Simulation summary

At the ωB97M-V//PBE0-D3(BJ) level, the gas-phase reaction SiHMe(OEt)2 + HF → SiHMeF(OEt) + EtOH (remark: not checked against measurements; the barrier from the reactants' complex may be much higher) shows an enthalpy of activation at 298 K (one step, relative to separated reactants) of 43.6 kJ mol⁻¹, an activation Gibbs energy ΔG‡ at 298 K and 1 bar for a single step, with separated reactants as the zero of energy of 90 kJ mol⁻¹, an activation Gibbs energy ΔG‡ at 500 K and 1 bar for a single step, with separated reactants as the zero of energy of 122 kJ mol⁻¹ and an activation Gibbs energy ΔG‡ at 700 K and 1 bar for a single step, with separated reactants as the zero of energy of 155 kJ mol⁻¹.
According to ωB97M(2)//PBE0-D3(BJ), the gas-phase reaction Si(NMe2)3(StBu) → Si(NMe2)3(SH) + Me2C=CH2 (remark: not checked against measurements) has a ΔH^‡(298 K), single step of 231.5 kJ mol⁻¹.
According to r²SCAN-D4//PBE0-D3(BJ), the gas-phase reaction Zr(NEt2)(OMe)3 → Zr(NHEt)(OMe)3 + C2H4 (remark: not checked against measurements) has a ΔH^‡(298 K), single step of 263.7 kJ mol⁻¹.
According to ωB97M-V//ωB97X-D3(BJ), the gas-phase protolysis Ru(C2H5)Cp(CO)2 + HI → Ru(C2H5)I(CO)2 + CpH (remark: this method missed its lab check on activation energies) has an activation enthalpy at 298 K relative to the separated reactants on the singlet surface of 112.5 kJ mol⁻¹.
According to CCSD(T)//ωB97X-D3(BJ), the gas-phase abstraction reaction of InF3 with CH3 to give InF2 and CH3F (remark: the same calculation in ωB97M-V missed its lab check on activation energies; its basis overbinds saddles with such heavy atoms, so the barrier is probably too low) has an enthalpy barrier at 298 K with respect to the free reactants on the doublet potential energy surface of 83.4 kJ mol⁻¹.
At the ωB97M-V level, the gas-phase reaction Ir(acac)(cod) + H2 → IrH(cod) + Hacac (acac: acetylacetonato, cod: 1,5-cyclooctadiene) (remark: not checked against measurements; the saddle lies below the separated products; oxidative addition wasn't searched) shows an enthalpy of activation at 298 K (one step, relative to separated reactants) of 116.8 kJ mol⁻¹, an activation Gibbs energy ΔG‡ at 298 K and 1 bar for a single step, with separated reactants as the zero of energy of 145 kJ mol⁻¹, an activation Gibbs energy ΔG‡ at 500 K and 1 bar for a single step, with separated reactants as the zero of energy of 166 kJ mol⁻¹, an activation Gibbs energy ΔG‡ at 700 K and 1 bar for a single step, with separated reactants as the zero of energy of 189 kJ mol⁻¹ and a single-step activation entropy from isolated reactants at T = 298 K, p = 1 bar of -94 J/(mol K).
At the PW6B95-D3(BJ)//ωB97X-D3(BJ) level, the gas-phase abstraction Ru(cymene)(tmm) + CH3 → Ru(cyclo[C(C(CH3)2)CHCHC(CH3)CHCH])(tmm) + CH4 (cymene: p-cymene, tmm: trimethylenemethane) (remark: the same calculation in ωB97M-V missed its lab check on activation energies) shows an enthalpy barrier at 298 K with respect to the free reactants on the doublet potential energy surface of 20.9 kJ mol⁻¹.
At the RPBE//PBE0-D3(BJ) level, the gas-phase reaction Al(CH3)I2 → AlI + CH3I (remark: the same calculation in ωB97M-V missed its lab check on main-group barriers) shows a ΔH‡_298 (single step) of 334.9 kJ mol⁻¹.
At the ωB97M-V//PBE0-D3(BJ) level, the gas-phase reaction Mo(NEt2)4 → MoH(NEt2)3 + EtN=CHMe (remark: not checked against measurements; the saddle lies below the separated products; the products need a change of spin) shows a ΔH^‡(298 K), single step of 121.9 kJ mol⁻¹, a one-step activation free energy at 298 K and 1 bar of 125 kJ mol⁻¹, a one-step activation free energy at 500 K and 1 bar of 125 kJ mol⁻¹ and a one-step activation free energy at 700 K and 1 bar of 124 kJ mol⁻¹.
According to PBE0-D3(BJ), the gas-phase reaction Rh(C5Me5)(chd) + H2 → RhH(chd) + C5Me5H (chd: 1,3-cyclohexadiene) (remark: not checked against measurements; the saddle lies below the separated products; oxidative addition wasn't searched) has an enthalpy of activation at 298 K (one step, relative to separated reactants) of 168.8 kJ mol⁻¹ and a single-step activation entropy from isolated reactants at T = 298 K, p = 1 bar of -117 J/(mol K).
According to ωB97M-V//PBE0-D3(BJ), the gas-phase reaction AlCl2(NEtMe) → AlCl2(NHMe) + C2H4 (remark: not checked against measurements) has a ΔH^‡(298 K), single step of 312.1 kJ mol⁻¹, a one-step activation free energy at 298 K and 1 bar of 313 kJ mol⁻¹, a one-step activation free energy at 500 K and 1 bar of 314 kJ mol⁻¹ and a one-step activation free energy at 700 K and 1 bar of 314 kJ mol⁻¹.
According to CCSD(T)//PBE0-D3(BJ), the gas-phase reaction HfH4 + NH3 → HfH3(NH2) + H2 (remark: not checked against measurements; the reactants first form a complex; the barrier from the reactants' complex may be much higher) has an enthalpy of activation at 298 K (one step, relative to separated reactants) of -21.6 kJ mol⁻¹.
At the PW6B95-D3(BJ)//ωB97X-D3(BJ) level, the gas-phase protolysis Ir(C2H4)2Cp + HCOOH → Ir(C2H4)2(HCOO) + CpH (remark: the same calculation in ωB97M-V missed its lab check on activation energies) shows an activation enthalpy at 298 K relative to the separated reactants on the singlet surface of 114.9 kJ mol⁻¹.
At the ωB97M-V//ωB97X-D3(BJ) level, the gas-phase abstraction reaction of AlH(CH3)2 with OH to give Al(CH3)2 and H2O (remark: this method missed its lab check on activation energies; the saddle lies below the separated products) shows an enthalpy barrier at 298 K with respect to the free reactants on the doublet potential energy surface of -150.8 kJ mol⁻¹.
According to ωB97M(2)//PBE0-D3(BJ), the gas-phase reaction Al(CH3CH(CH3)O)(N(CH3)2)2 → AlH(CH3CH(CH3)O)(N(CH3)2) + CH3NCH2 (remark: the same calculation in ωB97M-V missed its lab check on main-group barriers) has a ΔH‡_298 (single step) of 181.7 kJ mol⁻¹.
At the rev-vdW-DF2//PBE0-D3(BJ) level, the gas-phase reaction Al(CH3CH(CH2)CH3)2(N(CH3)2) → Al(CH3CH(CH2)CH2)(CH3CH(CH2)CH3) + HN(CH3)2 (remark: the same calculation in ωB97M-V missed its lab check on main-group barriers; the saddle lies below the separated products) shows a ΔH‡_298 (single step) of 146.7 kJ mol⁻¹.
At the PBE0-D3(BJ)//ωB97X-D3(BJ) level, the gas-phase abstraction Ir(EtCp)(cod) + CH3 → Ir(cyclo[C(CHCH3)CHCHCHCH])(cod) + CH4 (cod: 1,5-cyclooctadiene) (remark: the same calculation in ωB97M-V missed its lab check on activation energies) shows an enthalpy barrier at 298 K with respect to the free reactants on the doublet potential energy surface of 21.8 kJ mol⁻¹.
At the r²SCAN-D4//PBE0-D3(BJ) level, the gas-phase reaction AsH2(OEt) → AsH3 + MeCHO (remark: not checked against measurements) shows a ΔH^‡(298 K), single step of 269.5 kJ mol⁻¹.
According to PW6B95-D3(BJ)//ωB97X-D3(BJ), the gas-phase reaction Rh(Me-amd)(CO)2 + NH3 → RhH(Me-amd)(NH2)(CO)2 (Me-amd: N,N'-dimethylacetamidinate) (remark: the same calculation in ωB97M-V missed its lab check on activation energies) has an activation enthalpy at 298 K relative to the separated reactants on the singlet surface of 182.0 kJ mol⁻¹.
According to ωB97M-V//ωB97X-D3(BJ), the gas-phase silylation MoCl4 + SiH4 → Mo(SiH3)Cl3 + HCl (remark: not checked against measurements) has an enthalpy barrier at 298 K with respect to the free reactants on the triplet potential energy surface of 136.6 kJ mol⁻¹.
At the PBE0-D3(BJ)//ωB97X-D3(BJ) level, the addition reaction MoOCl3 + HCl → Mo(OH)Cl4 in the gas phase (remark: not checked against measurements) shows an enthalpy barrier at 298 K with respect to the free reactants on the doublet potential energy surface of 37.5 kJ mol⁻¹.
At the r²SCAN-D4//ωB97X-D3(BJ) level, the gas-phase protolysis Ru(EtCp)(dmpd) + N2H4 → Ru(NH2NH)(dmpd) + EtCpH (EtCpH: 1-ethylcyclopentadiene, dmpd: 2,4-dimethylpentadienyl) (remark: the same calculation in ωB97M-V missed its lab check on activation energies; the saddle lies below the separated products; part of the path wasn't followed, so the barrier may be higher) shows an activation enthalpy at 298 K relative to the separated reactants on the singlet surface of 113.9 kJ mol⁻¹.
According to ωB97M(2)//PBE0-D3(BJ), the gas-phase reaction SnH3(OtBu) → SnH3(OH) + Me2C=CH2 (remark: not checked against measurements) has a ΔH^‡(298 K), single step of 244.0 kJ mol⁻¹.
At the PBE0-D3(BJ) level, the gas-phase reaction InMe2(NHiPr) → InHMe2 + HN=CMe2 (remark: not checked against measurements) shows a ΔH^‡(298 K), single step of 115.1 kJ mol⁻¹ and a ΔS‡ (298 K, 1 bar), one step of -14 J/(mol K).
At the r²SCAN-D4//ωB97X-D3(BJ) level, the gas-phase abstraction Ni(tmeda)Cl2 + H → Ni(CH3N(CH2)CH2CH2N(CH3)CH3)Cl2 + H2 (tmeda: tetramethylethylenediamine) (remark: the same calculation in ωB97M-V missed its lab check on activation energies; spin-contaminated) shows an enthalpy barrier at 298 K with respect to the free reactants on the doublet potential energy surface of -13.7 kJ mol⁻¹.
At the CCSD(T)//PBE0-D3(BJ) level, the gas-phase reaction Ta(vinyl)F4 → TaHF4 + C2H2 (remark: not checked against measurements) shows a ΔH^‡(298 K), single step of 199.7 kJ mol⁻¹.
According to ωB97M-V//PBE0-D3(BJ), the gas-phase reaction Sn(NEt2)2 → SnH(NEt2) + EtN=CHMe (remark: not checked against measurements) has a ΔH^‡(298 K), single step of 116.8 kJ mol⁻¹, a one-step activation free energy at 298 K and 1 bar of 119 kJ mol⁻¹, a one-step activation free energy at 500 K and 1 bar of 119 kJ mol⁻¹ and a one-step activation free energy at 700 K and 1 bar of 119 kJ mol⁻¹.
At the ωB97M(2)//PBE0-D3(BJ) level, the gas-phase reaction GeH3(OEt) → GeH4 + MeCHO (remark: not checked against measurements) shows a ΔH^‡(298 K), single step of 272.4 kJ mol⁻¹.
At the CCSD(T)//PBE0-D3(BJ) level, the gas-phase reaction Si2H6 → SiH3SiH + H2 (remark: the same calculation in ωB97M-V missed its lab check on main-group barriers; the saddle lies below the separated products) shows a ΔH‡_298 (single step) of 215.9 kJ mol⁻¹.
According to r²SCAN-D4//PBE0-D3(BJ), the gas-phase reaction TeMe2 + H2O → TeMe(OH) + CH4 (remark: not checked against measurements; the barrier from the reactants' complex may be much higher) has an enthalpy of activation at 298 K (one step, relative to separated reactants) of 226.7 kJ mol⁻¹.
According to PBE0-D3(BJ), the gas-phase reaction MgMe2 + NH3 → MgMe(NH2) + CH4 (remark: not checked against measurements; the barrier from the reactants' complex may be much higher) has an enthalpy of activation at 298 K (one step, relative to separated reactants) of 1.9 kJ mol⁻¹ and a single-step activation entropy from isolated reactants at T = 298 K, p = 1 bar of -131 J/(mol K).
At the ωB97M-V//ωB97X-D3(BJ) level, the gas-phase reaction HfCpCl3 + cyclo[NHSiH2NHSiH2] → Hf(NHSiH2NHSiH2Cl)CpCl2 (second reactant: a molecular model of a silazane ring of two Si; surface modeled: silicon nitride) (remark: not checked against measurements; a structure keeps a stray imaginary mode) shows an activation enthalpy at 298 K relative to the separated reactants on the singlet surface of -14.2 kJ mol⁻¹.